{"formula": "K2PtS2", "sg": "No. 71", "case": "600 K", "xc": "DFT-r2SCAN", "cubic forces at classical thermal displacements percent of harmonic": 29, "four phonon percent of heat carrying phonons scattering": 20, "tunnelling percent of conductivity": 8}